{"compound": "Na2SrZnSb2", "space_group": "Pmc2_1", "method": "r2SCAN+rVV10", "remark": "without LO-TO splitting", "highest phonon wavenumber at q = 0 (without LO–TO splitting) [cm⁻¹]": 205}
{"compound": "NaBa2TlPo4", "space_group": "I-42m", "method": "r2SCAN+rVV10", "total (electronic + ionic) dielectric constant": 19}